Formula	Method	Remark	κ_AF(300 K) [W m⁻¹ K⁻¹]	Thermal diffusivity κ/(ρc) at room temperature [mm²/s]
amorphous Se-Te-Si (31 at.% Te and 29 at.% Si, balance Se)	r²SCAN+rVV10	a learned potential made the glass; this method failed its lab check; its conductivities tend to be low	0.122	0.112
amorphous Te-Ge (18 at.% Ge, balance Te)	r²SCAN+rVV10	a learned potential made the glass; this method failed its lab check; its conductivities tend to be low	0.127	0.112